Cu2 In1 O4 Sc1 (P-3m1, #164), neutral Sc self-interstitial, 32-atom cell, from the pure elements
functional: RPBE
remark: doubtful: it includes the strain energy of another functional's geometry
energy of formation: -0.18 eV

Ba2ZrSnO6 (P4/mmm), neutral O vacancy (next to 2 Sn), 30-atom cell, from the pure elements
functional: SevenNet-0 (machine-learned potential)
energy of formation: 4.28 eV

alpha-B, neutral B self-interstitial, 48-atom cell, from the pure elements
functional: PET-MAD-S 1.6+D3(BJ) (machine-learned potential)
energy of formation: 2.30 eV

ordered In0.6Ga0.4P0.4As0.6 (R3m, #160), neutral vacancy on the Ga sublattice (next to 1 As and 3 P), 30-atom cell, from the pure elements
functional: r²SCAN+D3(BJ)
remark: doubtful: it includes the strain energy of another functional's geometry
energy of formation: 3.64 eV

chalcopyrite BeSiAs2, neutral vacancy on the As sublattice, 32-atom cell, from the pure elements
functional: PET-OMat-S (machine-learned potential)
energy of formation: 3.04 eV

ordered SnSSe0.5Te0.5 (P3m1, #156), neutral Se antisite on the S site (site 1 of 4), 36-atom cell, from the pure elements
functional: r²SCAN+rVV10
energy of formation: 0.17 eV

ordered HfTe1.5S1.5, neutral vacancy on the Hf sublattice (site 1 of 2) in a sheet, 32-atom cell, from the pure elements
functional: PBE
energy of formation: 4.12 eV

ordered PtGe0.25Si0.75 (Pmc21, #26), neutral Si self-interstitial, 32-atom cell, from the pure elements
functional: PBEsol
energy of formation: 3.62 eV